[r2SCAN+U] CaNi2(PO4)2 in R-3: magnetic moment per atom = 0.0 μ_B/atom
[r2SCAN] Rb2NaZnF6 in Fm-3m: magnetic moment per atom = 0.1 μ_B/atom
[r2SCAN+U] AgCd2CoF8 in Cmmm, no. 65: magnetic moment per atom = 0.0 μ_B/atom
[r2SCAN+rVV10] Rb2NaCu2Cl6 in C2/m, no. 12: magnetic moment per atom = 0.1 μ_B/atom
[r2SCAN] Mg14MnSb in P-6m2: magnetic moment per atom = 0.0 μ_B/atom
[r2SCAN+rVV10] Li3TlU2Se6 in C2/m, no. 12: magnetic moment per atom = 0.3 μ_B/atom
[r2SCAN] CuTeF6 in C2/c, no. 15: magnetic moment per atom = 0.0 μ_B/atom
[r2SCAN] VAu3 in P4/nmm: magnetic moment per atom = 0.0 μ_B/atom
[r2SCAN+rVV10] EuCl3·6H2O in P2/c, no. 13: magnetic moment per atom = 0.3 μ_B/atom
[r2SCAN] Mn3Au5 in P4/mmm, no. 123: magnetic moment per atom = 0.0 μ_B/atom
[r2SCAN] K3Cu2HgF9 in P-3m1: magnetic moment per atom = 0.1 μ_B/atom
[r2SCAN+U] EuCrAmSnO6 in F-43m: magnetic moment per atom = 1.0 μ_B/atom
[r2SCAN] Ni2Se3 in P-31c, no. 163: magnetic moment per atom = 0.1 μ_B/atom
[r2SCAN+rVV10] AmOAt in P4/nmm, no. 129: magnetic moment per atom = 2.0 μ_B/atom
[r2SCAN] Ba13Mg2 in P-1, no. 2: magnetic moment per atom = 0.0 μ_B/atom
[r2SCAN] La2CePt3Sn3 in Amm2, no. 38: magnetic moment per atom = 0.1 μ_B/atom
[r2SCAN] ScFe3Rh4 in P4/mmm, no. 123: magnetic moment per atom = 1.7 μ_B/atom
[r2SCAN] Mg3MnS4 in P-43m, no. 215: magnetic moment per atom = 0.0 μ_B/atom
[r2SCAN+rVV10] K4Y3USe8 in R-3m, no. 166: magnetic moment per atom = 0.2 μ_B/atom
[r2SCAN] Ca3Fe2Ni4 in C2/m, no. 12: magnetic moment per atom = 0.0 μ_B/atom
[r2SCAN+rVV10] Co5PdTe12 in C2/m, no. 12: magnetic moment per atom = 0.0 μ_B/atom
[r2SCAN] Sc2Cr3Ge4 in P21/c, no. 14: magnetic moment per atom = 0.0 μ_B/atom
[r2SCAN+U] ZrWO4 in I41/amd, no. 141: magnetic moment per atom = 0.3 μ_B/atom
[r2SCAN+U+rVV10] NaCuNpBr6 in P-31c: magnetic moment per atom = 0.3 μ_B/atom